1. θ-alumina, aluminum vacancy defect (Vac_Al), charge +2, spin 3/2, on the Al site with 4 O at a mean 1.77 Å, about C1 symmetry, nucleus: Al with 6 O at 1.78 to 2.10 Å, part of the defect, 3.49 Å from the atom with the most spin: PBEsol on HSE06 geometries (remark: a lower, rearranged state exists; the state is in doubt; the ground state is unsure; the isotropic part lacks core polarization) isotropic ²⁷Al hyperfine coupling a -7.99 MHz, axial ²⁷Al hyperfine coupling b (A∥ = a + 2b) 0.33 MHz
2. otherwise bare Si(001)-(2×1) strained +1.5% in plane, reaction SiH2Cl* → SiH2* + Cl* (decomposition of an adsorbed fragment; the group's Cl moves to a surface Si atom that is three or more bonds from its site, and its Si atom bonds to a surface Si atom that is two bonds from its site) at the two atoms of one dimer (Si-SiH2Cl and Si-Cl), slab model with a 2.44 nm² lateral cell: r2SCAN+rVV10 (remark: a bare dimer is flat rather than buckled in some state; on this stretched face a flat dimer may be lower) zero-point correction to the activation barrier (from the start of the path) -0.03 eV
3. GeO2 in non-crystalline form, reaction Ge-O + HF → Ge-F + H-O of one molecule with one Ge-O bond, averaged over 3 representative bonds: r2SCAN+rVV10 (remark: this method missed its lab check on reaction energies; a learned potential made the glass; at some sites the attacked bond doesn't fully break) reaction energy (from the free gas and the empty glass, negative if favourable) -0.21 eV
4. am-InGaZnO4, O atom (bonded to 3 Ga; 3.94 Å from the defect) at an O vacancy (charge +2; the missing O was bonded to 3 In and 1 Ga; nearest metals In at 2.2 Å, Ga at 2.2 Å, In at 2.4 Å, In at 2.9 Å and Zn at 3.5 Å): r²SCAN (remark: such values missed their lab check; a learned potential made the glass) quadrupole coupling C_Q of ¹⁷O 6.79 MHz, field-gradient asymmetry η 0.25
5. Al(CH3)3* → Al(CH3)2* + CH3* on Ru(0001) precovered with 13.8 Al atoms/nm², slab area 1.02 × 10⁻¹⁴ cm² per cell: harmonic transition-state theory on r2SCAN+rVV10//rev-vdW-DF2 (remark: the same calculation in rev-vdW-DF2 missed its lab check on clean surfaces' barriers; the surface itself rearranges; may be too fast, as any rise to the separated fragments isn't counted) log10 of the reaction probability per collision from the gas (300 °C) 0.0
6. AlCl2F(ads) → AlClF(ads) + Cl(ads) on NiAl(110) with mixed Al/Ni termination: harmonic transition-state theory on RPBE//rev-vdW-DF2 log10 of the forward rate constant in s⁻¹ (200 °C) 8.6, log10 of the forward rate constant in s⁻¹ (300 °C) 9.4, log10 of the forward rate constant in s⁻¹ (400 °C) 9.9, log10 of the backward rate constant in s⁻¹ (300 °C, per site at unit coverages) 12.2, log10 of the reaction probability per collision from the gas (300 °C) -0.2
7. Ge dangling bond (Ge_3≡Ge•) with added H near the HfO2/Ge(001) interface, 0.4 Å below the upper HfO2/Ge(001) interface (interface 1), in the Ge: HSE06 (remark: one site in one model; shallow levels aren't counted; a lower structure may be missing) stable charge across the gap of Ge 0.00 e
8. (001) slab in vacuum with 5 cation layers cleaved from bulk α-PbO2-type SnO2 (space group Pbcn), bare slab, Miller indices for a 4.7 × 5.7 × 5.2 Å cell: r2SCAN+rVV10 (remark: not checked against measurements; the k-mesh can miss a band edge) electron affinity (from the bulk band edge, mean of both faces) 6.14 eV